Simulation summary

[PBEsol] α-cristobalite SiO2(101) with 4.9 single silanols per nm², band of the Si-O stretch of O bonded to Hf and Si (mixed with the Hf-O stretch of O bonded to Hf and Si; one mode per cell) at the reacting site before the step Hf-O-H* + Hf(NMe2)4 → Hf-O-Hf(NMe2)3* + HNMe2 (earlier: HfCl4 binds at O-H and loses Cl as HCl, then H2O replaces the grafted group's Cl with OH, releasing HCl (three times)), 1.6 nm² cell (remark: not checked against measurements): IR intensity per cell with the field normal to the surface = 170 km/mol
[HSE06] HfSiO4 [I41/amd], Ti–vacancy defect pair (Ti_Hf–v_Si), charge -3, spin 1/2, about Cs symmetry, nucleus: Ti with 6 O at 1.75 to 2.39 Å, part of the defect, 3.73 Å from the atom with the most spin (remark: transition-metal guests' couplings missed their lab check): isotropic part of the ⁴⁷Ti hyperfine tensor = 0.15 MHz, axial component of the ⁴⁷Ti hyperfine tensor, (A∥ − a_iso)/2 = -0.12 MHz
[r²SCAN on HSE06 geometries] monoclinic HfO2 [P21/c], Ba on Hf's site next to interstitial Cu, charge 0, spin 1/2, about C1 symmetry, nucleus: Hf with 7 O at 2.06 to 2.22 Å and 1 Cu at 2.55 Å, 2.55 Å from the atom with the most spin: net spin within the atom's Voronoi cell = -0.005 electrons
[r2SCAN] HfZrO4 [Pc], N interstitial, M_tot = 1 μ_B at q = +2, M_tot = 0 μ_B at q = +1, metastable state at q = +1 (remark: such values missed their lab check): effective harmonic phonon energy of the q = +2 potential energy curve in the +2/+1 configuration coordinate diagram = 36 meV, Franck–Condon energy EFC in final charge state +1, from the ground-state geometry of initial charge state +2 = 1.62 eV, Huang–Rhys factor S for relaxation in charge state +1 from the geometry of charge state +2 = 32, effective harmonic phonon energy of the q = +1 potential energy curve in the +2/+1 configuration coordinate diagram = 46 meV, PL FWHM (0 K, electron capture, initial charge +2) = 0.64 eV
[r²SCAN+rVV10 on r²SCAN geometries] clean Cu(111) + 6.1 Cl/nm², recoil ejection of CuCl from the surface, kick along the outward normal to the group CuCl as a whole with ligands that it shared with its neighbours, which has 9 Cu-Cu and 2 Cl-Cu bonds to the surface and whose Cu lies 1.86 Å below the highest atom, 0.66 nm² cell at 0 K (remark: the same calculation in r2SCAN missed its lab check on differences between elements' cohesive energies): single-point removal energy of neutral CuCl with no geometry optimization = 5.20 eV
[HSE06] wurtzite AlN [P63mc], Ca on Al's site next to Mg on Al's site, in its lowest form at each charge (remark: the spin is unsure; its two charges lie on unlike sites or axes; not checked against measurements): ε(0/-1) − E_VBM at ΔV/V = -1.5% (hydrostatic) = 0.917 eV, ε(0/-1) − E_VBM at ΔV/V = +1.5% (hydrostatic) = 0.919 eV, Fermi level above EV at which the stable charge state changes between 0 and -1, with -2% biaxial strain in the (001) plane = 1.172 eV, Fermi level above EV at which the stable charge state changes between 0 and -1, with +2% biaxial strain in the (001) plane = 0.694 eV, thermodynamic transition level (0/-1) relative to the valence band maximum, uniaxial stress along [100] giving -1% strain, energetically preferred orientation = 0.967 eV, thermodynamic transition level (0/-1) relative to the valence band maximum, uniaxial stress along [100] giving +1% strain, energetically preferred orientation = 0.877 eV
[HSE06] bixbyite In2O3, In-site Pd, charge 0, spin 1/2, on the In site with 6 O at a mean 2.18 Å, about Ci symmetry, nucleus: Pd with 6 O at 2.06 to 2.27 Å, part of the defect and with the most spin (remark: transition-metal guests' couplings missed their lab check; the orbital term is left out, and may be large): anisotropic hyperfine parameter b for ¹⁰⁵Pd (A∥ = a + 2b) = -36.5 MHz
[optB88-vdW//rev-vdW-DF2] reaction SiH3N(CH3)2* → SiH2N(CH3)2* + H* on Si-terminated CoSi2(111) precovered with 2.7 Me-amd per nm², 1.49 nm² cell, Me-amd: N,N'-dimethylacetamidinate (remark: the same calculation in rev-vdW-DF2 missed its lab check on clean surfaces' barriers; the layer has a lower arrangement that the search missed; the clean surface was searched harder than the layer; it binds differently on the clean surface; the clean surface's cell may differ in width; the clean surface's value is doubtful): change in transition-state energy from the clean surface, with both energies relative to the gas = 0.75 eV